Simulation summary

| formula | symmetry | functional | incompressibility [GPa] |
|---|---|---|---|
| Co1 Si2 Ta2 | #12 | r²SCAN | 230 |
| Cd4 Mg1 S5 | #82 | r2SCAN+rVV10 | 62 |
| Au2 Bi1 Sb1 | #166 | r2SCAN+rVV10 | 93 |
| Ca2ZnGa | Fm-3m | r²SCAN | 40 |